Simulation summary

Crystal  Case  Method  Remark  Result
free-standing ZrO2 slab (parent phase: tetragonal P42/nmc, orientation: (112), cation layers: 16)  clean slab, indexed to a 3.6 × 3.6 × 5.2 Å bulk cell  r2SCAN+rVV10  not checked against measurements  mean surface M–(μ_2-O) bond distance 2.04 angstrom; average net atomic charge (Bader) of surface oxygen with 2 cation neighbors -1.26 e; mean surface M–(μ_3-O) bond distance 2.13 angstrom; average net atomic charge (Bader) of surface oxygen with 3 cation neighbors -1.32 e
a free-standing (100) film of 6 cation layers cut from non-polar orthorhombic (Pbcn) HfO2  indexed on a 4.9 × 5.7 × 5.2 Å cell, at -3% biaxial strain, bare  r2SCAN+rVV10  not checked against measurements; the film left that phase as it relaxed, and what it became depends on the search  mean surface M–(μ_2-O) bond distance 1.97 angstrom; average net atomic charge (Bader) of surface oxygen with 2 cation neighbors -1.22 e; mean surface M–(μ_4-O) bond distance 2.26 angstrom; average net atomic charge (Bader) of surface oxygen with 4 cation neighbors -1.38 e
a free-standing (011) film of 7 cation layers cut from non-polar orthorhombic (Pbcn) Hf0.5Zr0.5O2  indexed on a 4.9 × 5.7 × 5.2 Å cell, Hf and Zr in alternate planes, bare  r2SCAN+rVV10  not checked against measurements  average metal–oxygen bond distance for O bonded to 2 cations on the side with the higher vacuum level 1.98 angstrom; average partial charge (Bader) of O with cation coordination number 2 at the higher-vacuum-level termination -1.25 e; average metal–oxygen bond distance for O bonded to 3 cations on the side with the higher vacuum level 2.07 angstrom; average partial charge (Bader) of O with cation coordination number 3 at the higher-vacuum-level termination -1.32 e